When ordered CaGa0.5Al0.5 (space group No. 160) is calculated with HSE06+D3(BJ), the bulk modulus is 31 GPa.
We ran MACE-MPA-0 (machine-learned potential) on SrPdP (space group I41md) and found that its bulk modulus is 72 GPa.
We ran SevenNet-0 (machine-learned potential) on Y2TiInN (space group No. 123) and found that its bulk modulus is 101 GPa.
When LiHgBiF6 (space group No. 143) is calculated with SevenNet-l3i5 (machine-learned potential), the bulk modulus is 51 GPa.
When MgCd3Se3Te (space group No. 156) is calculated with MACE-MPA-0 (machine-learned potential), the bulk modulus is 39 GPa.
We ran PBEsol on Ca2AuNi2 (space group No. 71) and found that its bulk modulus is 80 GPa.
When SiSSe (space group No. 24) is calculated with r²SCAN, the bulk modulus is 27 GPa.
When VAu3Cu2 (space group No. 123) is calculated with PET-MAD-S 1.6 (machine-learned potential) (remark: not the ground state), the bulk modulus is 150 GPa.